| Compound | Symmetry | Functional | Average volume per atom [Å^3/atom] |
|---|---|---|---|
| ReSe2Te2W | #156 | PBE+D3(BJ) | 21.5 |